Computed values

G0W0 from r2SCAN, before the exciton predicts that Y23AgAl8O48 [Pm] has a calculated QP gap Eg (G₀W₀, no e–h interaction) of 3.59 eV.

G0W0 from r2SCAN (with r2SCAN's spin-orbit coupling added) gives Al4Sb2SnTe [I-4, No. 82] a calculated spin-orbit-corrected G0W0 minimum direct gap of 1.51 eV and a calculated G0W0+SOC direct–fundamental gap difference of 0.03 eV.